Calculated properties

Ba2PtSi (Amm2), Al substituting for Si, 1 in 8 | r2SCAN | ΔE_sub 0.66 eV
cubic Ti3Zn2O (P4132, no. 213), substitutional Al on the Zn site, 1 in every 8 substituted | PBEsol | ΔE_sub -0.45 eV